Task: estimate the PBEsol result for Ge-alloyed SrTiO3 perovskite with 1 Ge on the Ti sublattice per 4 formula units (fully relaxed, P4/m, pseudocubic setting, a ≤ b ≤ c) (remark: the same calculation in r2SCAN+rVV10 missed its lab check; omits the quantum motion that keeps real SrTiO3 non-polar).
Answer: polar soft-mode frequency ω_SM along a 77 cm-1, soft-mode wavenumber along b 77 cm-1, soft phonon frequency for polarization along c 111 cm-1, soft-mode fraction of the ionic dielectric constant along a 0.89, ratio of the soft-mode dielectric strength to the ionic permittivity along b 0.89 and relative weight of the soft mode in the phonon part of the permittivity (E ∥ c) 0.80

Q: What does r²SCAN+rVV10 give for perovskite-phase SrTiO3 with 1 gallium and 1 tantalum co-substituted for titanium in every 8 formula units (lowest arrangement found, stress-free, space group R3, pseudocubic axes a ≤ b ≤ c) (remark: this method missed its lab check; functionals disagree on whether it's polar; the cell is polar, so this may be a frozen ferroelectric's response; omits the quantum motion that keeps real SrTiO3 non-polar)?
A: The polar soft-mode frequency ω_SM along a is 52 cm-1, the soft-mode wavenumber along b is 52 cm-1, the soft phonon frequency for polarization along c is 52 cm-1, the soft-mode fraction of the ionic dielectric constant along a is 0.14, the ratio of the soft-mode dielectric strength to the ionic permittivity along b is 0.14 and the relative weight of the soft mode in the phonon part of the permittivity (E ∥ c) is 0.14.

Task: estimate the PBEsol result for anatase TiO2 co-doped with 1 Y and 1 Ta on Ti sites per 16 formula units (energetically preferred among sampled configurations, mechanically free, P1 structure, axes a ≤ b of the anatase parent cell) (remark: the same calculation in r2SCAN+rVV10 missed its lab check; the cell is polar, so this may be a frozen ferroelectric's response).
Answer: polar soft-mode frequency ω_SM along a 238 cm-1, soft-mode wavenumber along b 232 cm-1, soft phonon frequency for polarization along c 305 cm-1, soft-mode fraction of the ionic dielectric constant along a 0.36, ratio of the soft-mode dielectric strength to the ionic permittivity along b 0.12 and relative weight of the soft mode in the phonon part of the permittivity (E ∥ c) 0.23

Q: What does r²SCAN+rVV10 give for a (111) superlattice of rock-salt SrO and BaO (1 and 1 cation planes in turn, stress-free, space group R-3m, pseudocubic axes a ≤ b ≤ c) (remark: this method missed its lab check)?
A: The polar soft-mode frequency ω_SM along a is 163 cm-1, the soft-mode wavenumber along b is 163 cm-1, the soft phonon frequency for polarization along c is 163 cm-1, the soft-mode fraction of the ionic dielectric constant along a is 0.29, the ratio of the soft-mode dielectric strength to the ionic permittivity along b is 0.29 and the relative weight of the soft mode in the phonon part of the permittivity (E ∥ c) is 0.29.